Computed values

With DFT (PBEsol), we obtain for CaSn (#63) an E$_{form}$ of -0.71 eV/atom. When CaSn (Cmcm) is measured, the formation enthalpy is -38 kcal/mol (298 K).
Calculations on Ta3NbN4O4 (P1) with PET-OMat-S (machine-learned potential) yield a cell volume per atom of 10.9 Å³ per atom.
Calculations on Li9PN2 (R-3m) with r2SCAN+D3(BJ) yield a cell volume per atom of 13.4 Å³ per atom.
With DFT (PBEsol), we obtain for N substituting for O (next to 1 Mg and 3 Zn) in MgZnO2 (Pmn21) (under +1% of biaxial strain in the (001) plane ({100} on the underlying tetragonal axes), 6.25% N) a unit-cell parameter a of 3.301 Å, a length of lattice vector b of 5.527 Å, a cell length c of 5.461 Å, a mean distance between the dopant and its 4 nearest neighbours of 1.987 Å and a ΔV/V (per-atom volumes) of 0.145 %.
Calculations on a neutral Nb vacancy (V$_\text{Nb}$) in Nb$_{2}$CN (#164) (relative to the pure elements, supercell of 36 atoms) with DFT (PBEsol) yield a defect formation energy of 4.10 eV.
Calculations on HfSn2SSe5 (Cm) with PBE+D3(BJ) yield an E$_{form}$ of -0.68 eV/atom.
Calculations on Al substituting for Si in zinc-blende SiGe (F-43m) (1 in 16) with DFT (PBEsol) yield a calculated width of the largest electronic gap close to E$_{F}$ of 0.408 eV and a calculated gap between the highest occupied and lowest unoccupied levels of 0.000 eV. Experimentally, Si0.5Ge0.5 (alloy, amorphous) has an optical gap of 1.43 eV (film, hydrogenated a-Si,Ge:H, about 50 at.% Ge, magnetron sputtered, Tauc plot).
Calculations on Mg4ZnS5 (C2/m) with DFT (PBE) yield a unit-cell parameter a of 12.19 Å, a length of lattice vector b of 3.679 Å and a cell length c of 9.006 Å.
With DFT (PBEsol), we obtain for O substituting for N (site 1 of 2) in HfZr2N3 (C2/m) (5.56% O) a DOS within ~0.4 eV of E$_{F}$ of 0.327 states/eV per atom.
With DFT (PBE), we obtain for Yb$_{4}$SO$_{3}$ (#221) a B$_{0}$ of 92 GPa.
Calculations on Hf$_{5}$CN$_{4}$ (#87) with LAK yield a DOS within ~0.4 eV of E$_{F}$ of 0.263 states/eV per atom.
Calculations on the (11$\bar{2}$0) TiTaRu$_{4}$Al$_{2}$ surface (#166) (4.3-Å-thick slab) with DFT (PBEsol) yield an average nearest-neighbor distance of 2.489 Å, a film thickness t from the outermost nuclear positions of 2.261 Å and a separation of the closest pair of atoms of 2.428 Å.
Calculations on a neutral Se-on-Pb antisite defect (Se$_\text{Pb}$) in B1 lead selenide (supercell size: 32 atoms) with DFT (PBE) yield a mean radial displacement of the defect's first coordination shell (positive outward) of -0.049 Å and a largest displacement of a host atom of 0.049 Å.
Calculations on the (100) surface of Ru2PSb (Pmn21) (4.7 Å film) with DFT (PBEsol) (remark: doubtful: it includes the strain energy of another functional's geometry) yield a surface energy σ of 1.50 J m⁻².
With HSEsol, we obtain for a 2D sheet of PtSnMoSe$_{6}$ (#146) (1L) (remark: doubtful) a valence band maximum below the vacuum level of 5.59 eV.
Calculations on ordered MoS$_{0.5}$Se$_{1.5}$ (#31) with rev-vdW-DF2 yield an E$_{form}$ of -0.77 eV/atom.